Crystal & Space group & System & Method & Sb isomer shift δ (vs. InSb) [mm/s] & Mössbauer quadrupole coupling of antimony [mm/s] & Electric field gradient V$_{zz}$ at Sb [×10²¹ V/m²] & Antimony electric field gradient (EFG) asymmetry parameter \\
\hline
In1 Ir2 Nb2 Sb1 & I$\bar{4}$2d & 121Sb Mössbauer spectrum & r2SCAN meta-GGA & 3.00 & -0.39 & 0.88 & 0.00 \\
Br6 Na1 Sb1 Tl2 & P2$_1$/c & 121Sb Mössbauer spectrum & r2SCAN+rVV10 & -9.83 & 0.41 & -0.94 & 0.37 \\